Calculated properties

Al substituting for Mo at the coincidence interface of tetragonal MoSi2(110) with N-terminated TiN(111), one solute atom per 0.71 nm², matched at 4:9 surface cells, rotated by 0.1°, TiN strained by 0.9% and 0.6%
functional: r²SCAN
remark: not checked against measurements; an idealized interface, with no sites tried inside the TiN; a lower, rearranged form isn't counted; the fracture surfaces are metastable
free-surface segregation energy from a substitutional site in bulk MoSi2 (negative if bound) (solute on the MoSi2 fracture surface): -5.31 eV

Mo in place of Si at the MoSi2(110) (tetragonal) / TaN(0001) (WC-type, Ta-terminated) coincidence interface, 4:9 surface-cell coincidence at 0.1° rotation, TaN strained by 2.8% and 2.5%, one antisite atom per 0.71 nm²
functional: r²SCAN
remark: not checked against measurements; an idealized interface, with no sites tried inside the TaN; the host has moments that may be an artifact; the conductor would break within itself first
free-surface segregation energy from a substitutional site in bulk MoSi2 (negative if bound) (antisite atom on the TaN fracture surface): -1.82 eV